Computed values

Formula  Case  Theory  Remark  Si 2p3/2 XPS binding energy referred to the vacuum level of the surface before adsorption and calibrated to a single measured peak [eV]  Si 2p3/2 chemical shift referenced to the substrate's own Si 2p3/2 line [eV]
Si(100)-(2×1), with one Cl on each dimer atom  surface Si atom (bonded to Cl and 2 Si, and to O of the adsorbate; 1.9 Å below the adsorbate-free surface's top heavy atom) beside reacted SO2 (inserted into a surface Si-Si bond), coverage 0.85 per nm²  HSE06 ΔSCF on r2SCAN+rVV10 geometries  its lab check passed, but had no case like this; other products may be lower  106.70  1.63